SevenNet-0+D3(BJ) (machine-learned potential) gives Bi2InGaO6 (P-6m2) an elastic constant C44 of 60.79 GPa.

SevenNet-0 (machine-learned potential) predicts that Be₇HgS₆Te₂ (P3m1) has an elastic constant C44 of 25.78 GPa, a Poisson's ratio (Hill average) of 0.313, a longitudinal speed of sound in a polycrystal of 4.908 km/s, a transverse speed of sound in a polycrystal of 2.562 km/s and an elastic Debye temperature of 327.2 K.

PET-OMat-S (machine-learned potential) predicts that Hg₅Se₄Te (I4̄m2) has an elastic constant C44 of 21.24 GPa, a Poisson's ratio (Hill average) of 0.335, a longitudinal speed of sound in a polycrystal of 2.782 km/s, a transverse speed of sound in a polycrystal of 1.387 km/s and an elastic Debye temperature of 145.9 K.

SevenNet-0 (machine-learned potential) predicts that GaInSc₂Se₆ (R3) has an elastic constant C44 of 13.55 GPa, a Poisson's ratio (Hill average) of 0.387, a longitudinal speed of sound in a polycrystal of 4.002 km/s, a transverse speed of sound in a polycrystal of 1.721 km/s and an elastic Debye temperature of 199.2 K.